Relaxed structures from a DFT study of Mo(CH2CHCHCH2)3 adsorbed on Mo(110)

They can include metastable forms and reference structures, such as a clean host or a free molecule. Learned potentials proposed many of the starting structures, and made any amorphous part.

A slab (C12H18Mo101), relaxed in rev-vdW-DF2 with the first 50 atoms held:
131
Lattice="13.6343 0 0 -4.5448 12.8545 0 0 0 25" pbc="T T F"
Mo 0 0 6
Mo 2.727 0 6
Mo 5.454 0 6
Mo 8.181 0 6
Mo 10.907 0 6
Mo -0.909 2.571 6
Mo 1.818 2.571 6
Mo 4.545 2.571 6
Mo 7.272 2.571 6
Mo 9.998 2.571 6
Mo -1.818 5.142 6
Mo 0.909 5.142 6
Mo 3.636 5.142 6
Mo 6.363 5.142 6
Mo 9.089 5.142 6
Mo -2.727 7.713 6
Mo 0 7.713 6
Mo 2.727 7.713 6
Mo 5.454 7.713 6
Mo 8.181 7.713 6
Mo -3.636 10.284 6
Mo -0.909 10.284 6
Mo 1.818 10.284 6
Mo 4.545 10.284 6
Mo 7.272 10.284 6
Mo 0.909 1.286 8.226
Mo 3.636 1.286 8.226
Mo 6.363 1.286 8.226
Mo 9.089 1.286 8.226
Mo 11.816 1.286 8.226
Mo 0 3.856 8.226
Mo 2.727 3.856 8.226
Mo 5.454 3.856 8.226
Mo 8.181 3.856 8.226
Mo 10.907 3.856 8.226
Mo -0.909 6.427 8.226
Mo 1.818 6.427 8.226
Mo 4.545 6.427 8.226
Mo 7.272 6.427 8.226
Mo 9.999 6.427 8.226
Mo -1.818 8.998 8.226
Mo 0.909 8.998 8.226
Mo 3.636 8.998 8.226
Mo 6.363 8.998 8.226
Mo 9.089 8.998 8.226
Mo -2.727 11.569 8.226
Mo 0 11.569 8.226
Mo 2.727 11.569 8.226
Mo 5.454 11.569 8.226
Mo 8.181 11.569 8.226
Mo 13.623 0.001 10.43
Mo 7.292 2.599 10.427
Mo 0.925 5.141 10.442
Mo 3.632 5.146 10.442
Mo 9.077 5.175 10.44
Mo 10.883 7.689 10.426
Mo -0.914 10.275 10.406
Mo 7.264 10.29 10.445
Mo 6.362 12.846 10.434
Mo 8.149 0.016 10.49
Mo -0.893 2.557 10.452
Mo 1.83 2.568 10.45
Mo 4.566 2.558 10.494
Mo 9.999 2.583 10.455
Mo -1.816 5.145 10.452
Mo 6.355 5.15 10.473
Mo -0.012 7.715 10.471
Mo 2.726 7.717 10.453
Mo 5.445 7.718 10.457
Mo 8.164 7.722 10.465
Mo -3.628 10.276 10.461
Mo 1.794 10.291 10.484
Mo 4.528 10.293 10.464
Mo -1.809 12.849 10.48
Mo 0.907 12.852 10.488
Mo 10.876 3.908 12.539
Mo 9.212 1.285 12.565
Mo 11.84 1.315 12.621
Mo 2.704 3.848 12.632
Mo -0.073 3.857 12.611
Mo 5.418 3.938 12.58
Mo 8.157 3.902 12.623
Mo -0.862 6.397 12.603
Mo 1.809 6.415 12.601
Mo 7.266 6.445 12.614
Mo 4.521 6.453 12.603
Mo 9.988 6.475 12.611
Mo 0.942 8.913 12.624
Mo -1.88 8.992 12.643
Mo 3.64 9.007 12.604
Mo 6.334 9.005 12.615
Mo 8.998 9.025 12.588
Mo -2.816 11.559 12.569
Mo 5.489 11.563 12.583
Mo 8.162 11.575 12.582
Mo 0.931 1.266 12.706
Mo 3.622 1.305 12.718
Mo -0.099 11.439 12.668
Mo 6.449 1.416 12.761
Mo 2.739 11.59 12.785
C 8.046 2.208 14.286
C -0.173 2.266 14.44
C -1.927 7.44 14.391
Mo 5.381 0.033 14.526
C 2.34 2.126 14.529
C -0.507 9.556 14.478
H 3.798 12.039 14.506
H 9.026 1.671 14.564
H 8.246 3.293 14.603
H -1.021 6.781 14.646
H 2.377 3.26 14.676
H -0.136 3.387 14.661
H 0.443 8.942 14.662
C -1.74 8.839 14.804
C 1.034 1.549 14.851
H 12.523 1.873 14.889
H 10.804 6.984 14.857
C -0.4 10.966 14.988
C 3.553 1.423 15.056
C 6.944 1.67 15.14
C 2.836 12.015 15.152
H -1.367 11.284 15.415
H -2.452 9.299 15.494
H 0.976 0.724 15.566
H 4.204 2.141 15.577
H 3.24 0.612 15.741
H 6.442 2.452 15.725
C 7.048 0.388 15.846
H 0.359 10.987 15.804
H 2.841 11.117 15.782
H 6.82 0.366 16.918
